DFT results

Task: estimate the PBEsol result for Ag substituting for Zn in La3Zn2Ga (P4/mmm) (1 in 8).
Answer: substitution energy 0.12 eV

Task: estimate the LDA result for substitutional chlorine on the iodine site (Cl_I) (5-fold site) in cesium lanthanum iodide Cs3LaI6 (P4_2/m, #84) (substitution level 1/24) (remark: doubtful: it includes the strain energy of another functional's geometry).
Answer: substitution energy -0.65 eV

Q: What does SOGGA give for Al substituting for Ni (site 3 of 3) in Co3Ni5 (Cmmm) (1 in 20) (remark: doubtful: it includes the strain energy of another functional's geometry)?
A: The substitution energy is -1.04 eV.

Task: estimate the r2SCAN result for substitutional lead on the indium site (Pb_In) (site 2 of 2) in intermetallic Mg12RhIn3 (P4/mmm, #123) (substitution level 1/6).
Answer: substitution energy 0.04 eV

Q: What does SevenNet-0 (machine-learned potential) give for substitutional indium on the iridium site (In_Ir) (8-fold site) in Al2FeIr2PdTi2 (P-4m2, #115) (substitution level 1/8)?
A: The substitution energy is 2.84 eV.

Task: estimate the HSE06 result for Sb substituting for Ge in Ba4GeTeI2 (P2/m) (1 in 4) (remark: doubtful: it includes the strain energy of another functional's geometry).
Answer: substitution energy -1.57 eV

Q: What does LDA give for Sb substituting for Sn (site 2 of 3) in CaPd6Sn6 (C2/m) (1 in 12) (remark: doubtful: it includes the strain energy of another functional's geometry)?
A: The substitution energy is 0.37 eV.

Task: estimate the MACE-MPA-0 (machine-learned potential) result for substitutional lead on the germanium site (Pb_Ge) in GeO8Zr3 (I-42m, #121) (substitution level 1/4).
Answer: substitution energy 3.62 eV